DFT results

gaseous Fe(CO)(NO)⁺, triplet, cation of: carbonyl(nitrosyl)iron by B2GP-PLYP-D3(BJ)//ωB97X-D3(BJ) (remark: a ground state's spin is unsure) -> Eel(quintet) − Eel(triplet) -0.29 eV
bare W(110), S atom (bonded to H and C, and to 2 W of the surface) of intact adsorbed PhSH, coverage 0.88 per nm² by r2SCAN ΔSCF on r2SCAN+rVV10 geometries (remark: not checked against measurements; at best metastable, as a reacted form is lower) -> core-level S 2p3/2 binding-energy shift (relative to S bonded to H and C in gaseous PhSH, after adding the adsorbate-free surface's work function) -0.28 eV, initial-state part of the S 2p3/2 shift (relative to S bonded to H and C in gaseous PhSH, after adding the adsorbate-free surface's work function) 2.80 eV, final-state (screening) part of the S 2p3/2 shift (relative to S bonded to H and C in gaseous PhSH, after adding the adsorbate-free surface's work function) -3.08 eV
gaseous RhO(OH), name: hydroxooxorhodium by B2GP-PLYP-D3(BJ)//ωB97X-D3(BJ) (remark: not checked against measurements; spin-contaminated) -> vertical ionization energy 9.98 eV, adiabatic ionisation potential (AIP) 9.62 eV, vertical electron affinity EA_v 1.95 eV, anion vertical electron detachment energy (VEDE) 3.22 eV
gas-phase reaction AsH2(OtBu) → AsH + tBuOH by transition-state theory on r2SCAN-D4//PBE0-D3(BJ) (remark: not checked against measurements; the products need a change of spin) -> log10 of the first-order rate coefficient at the high-pressure limit, in s⁻¹, at 200 °C -8.0, log10 of the first-order rate coefficient at the high-pressure limit, in s⁻¹, at 300 °C -4.3, log10 of the first-order rate coefficient at the high-pressure limit, in s⁻¹, at 400 °C -1.6
hydroxylated monoclinic ZrO₂ (1̄11) surface with a bridging OH density of 4.5 nm⁻², tricarbonyl(trimethylenemethane)ruthenium adsorbed on a full inhibitor layer of acetylacetone (enol) (bound by Hacac + OH* → C5H7O2* + H2O; 3.0 per nm²), 1.33 nm² cell by HSE06-D3(BJ)//r2SCAN+rVV10 (remark: not checked against measurements) -> molecular adsorption energy, E(surface + molecule) − E(surface) − E(molecule) -0.50 eV
precursor complex in the gas-phase formation of Si(CH₃)₃(OSi(OH)(OSiH₃)₂) and CH₃OH from Si(CH₃)₃(OCH₃) and Si(OH)₂(OSiH₃)₂, singlet; second reactant: a molecular model of a geminal silanol; surface modeled: silica by r2SCAN-D4//ωB97X-D3(BJ) (remark: not checked against measurements) -> H(298 K) − ΣH(free reactants, 298 K) -42.8 kJ mol⁻¹
wurtzite GaN (P63mc), Cd on Ga's site next to interstitial H, charge 0, Cs symmetry, local vibrational mode: the 2nd highest of 4, a bend or wag of H across its bond to N by r²SCAN -> proportion of the vibrational mode's kinetic energy localised on the hydrogen of the defect 0.97, angle between the c axis and the displacement of the defect H atom 20 °
gas-phase dissociation GeMeI⁺ → GeI + CH3⁺ by ωB97M-V//ωB97X-D3(BJ) (remark: not checked against measurements) -> E_diss at 0 K 3.91 eV
an isolated pair of neutral Li and Mn atoms, lowest electronic state found, classical scattering by the repulsive part of the potential, by centre-of-mass energy by scalar-relativistic PBE0 (remark: not checked against measurements) -> momentum-transfer cross section at 100 eV 1.49 Å², momentum-transfer cross section at 300 eV 0.734 Å², momentum-transfer cross section at 1000 eV 0.297 Å², momentum-transfer cross section at 3000 eV 0.111 Å²
Si-terminated C54-TiSi₂(111) with an adlayer of NH, 1.36 nm² cell by rev-vdW-DF2 (remark: the surface itself rearranges; a forced packing, past saturation) -> Φ(θ = 16.9 nm⁻²) 3.89 eV, mean net charge per adsorbate from Bader analysis, coverage 16.9 per nm² -1.41 e
amorphous In-Ga-Zn-O (In:Ga:Zn = 1:4:1), Ga atom (bonded to 4 O; 3.33 Å from the defect) at an O vacancy holding one H (charge -1; as H on metal; the missing O was bonded to 1 In and 2 Ga; nearest metals Ga at 1.7 Å, In at 1.8 Å, Ga at 2.3 Å, Ga at 3.2 Å and Ga at 3.3 Å) by LAK on r2SCAN geometries (remark: such values missed their lab check; a learned potential made the glass; metals trap two of the electrons, and in HSE06 such forms are almost never as stable as charge +1) -> ⁷¹Ga quadrupole coupling constant (C_Q) 18.3 MHz
O substitutional at the Se site of freestanding single-layer 1T-HfSe₂ by dielectric-dependent range-separated hybrid r2SCAN -> equilibrium charge state at midgap 0.00 e, single stable charge state 0.00 e
gas-phase dissociation PHMe → PH + CH3 by CCSD(T)//ωB97X-D3(BJ) (remark: not checked against measurements) -> bond dissociation energy at 0 K 2.79 eV
gas-phase dissociative ionization e⁻ + SiI(NMe2)2 → Si(NMe2)2⁺ + I + 2 e⁻ by PBE0-D3(BJ)//ωB97X-D3(BJ) (remark: not checked against measurements) -> thermochemical reaction threshold ΔE(0 K) 9.06 eV
(101) surface of α-cristobalite SiO₂ with a single-silanol density of 4.9 nm⁻², C atom (in a molecule with no bond to the surface; bonded to 2 H, O and C; one of 4 alike) of intact adsorbed Si(OEt)4, coverage 0.61 per nm² by r2SCAN ΔSCF on r2SCAN+rVV10 geometries (remark: not checked against measurements) -> core-level C 1s binding-energy shift (relative to C bonded to 2 H, O and C in gaseous Si(OEt)4) 0.45 eV, initial-state part of the C 1s shift (relative to C bonded to 2 H, O and C in gaseous Si(OEt)4) 1.05 eV, final-state (screening) part of the C 1s shift (relative to C bonded to 2 H, O and C in gaseous Si(OEt)4) -0.60 eV
cyclo[C(C(CH₃)₂)CHCHC(CH₂)CHCH]* → cyclo[C(C(CH₂)(CH₃))CHCHC(CH₂)CHCH]* + H* on Ru(0001) by r2SCAN+rVV10//rev-vdW-DF2 (remark: not checked against measurements) -> reaction energy at infinite separation of the adsorbed species -0.58 eV
zinc-blende Si₀.₅Ge₀.₅, Fᵢ–Hᵢ, an ordered alloy, charge 0, C3v symmetry by HSE06 at r2SCAN's lattice -> length of the H–Ge bond at the defect center in a supercell of 64 lattice sites with single-k-point sampling 1.570 angstrom, length of the F–Si bond at the defect center in a supercell of 64 lattice sites with single-k-point sampling 1.699 angstrom
gas-phase dissociation iPrNH2 → NHiPr + H, parent molecule: isopropylamine by ωB97M-V//ωB97X-D3(BJ) (remark: not checked against measurements) -> bond dissociation energy at 0 K 4.23 eV
gas-phase dissociative ionization e⁻ + GaMe2(iPr) → GaMe(iPr)⁺ + CH3 + 2 e⁻ by r2SCAN-D4//ωB97X-D3(BJ) (remark: not checked against measurements) -> thermochemical reaction threshold ΔE(0 K) 8.80 eV
AlLa₃ (Pm3̄m, #221), r2SCAN structure by LAK + Boltzmann transport with a constant mean free path (remark: the same calculation in r2SCAN missed its lab check; the lattice has imaginary phonons at 295 K in one or more functionals) -> apparent Hall density at T = 295 K based on the magnitude of the average RH 5.83 ×10²² cm⁻³, Hall mobility per nm of mean free path at 295 K 0.890 cm²/Vs
gas-phase reaction [ZnH(OH)]2 → 2 ZnH(OH) by PBE0-D3(BJ) (remark: not checked against measurements) -> 298 K dissociation enthalpy 147.5 kJ mol⁻¹, ΔrS(298 K, 1 bar) 157 J/(mol K)
gas-phase reaction cyclo[C(CH(CH3)2)CH2CH2C(CH3)CHCH] → cyclo[C(CH(CH3)2)CHCH2C(CH3)CHCH] + H by optB88-vdW//PBE0-D3(BJ) (remark: not checked against measurements) -> enthalpy change for the reaction at 298 K 301.7 kJ mol⁻¹
Ir (Fm-3m), Cr on Ir's site at the 1/2⟨110⟩ 60° dislocation, Burgers vector 1/2⟨110⟩, line along ⟨110⟩, glide plane (111), one defect per 8.1 Å of line by GGA-PBEsol (remark: the same calculation in r2SCAN missed its lab check in other metals) -> binding energy to the dislocation (positive = attractive) 0.29 eV
4H-SiC (P63mc), O on C's site next to interstitial O, 4H polytype, charge 0, C1 but nearly Cs symmetry, local vibrational mode: the 3rd highest of 3, mostly of atoms other than the defect's O and O, in a phonon gap by RPBE at r2SCAN's lattice (remark: its lab check passed, but had no case like this) -> harmonic frequency 634 1/cm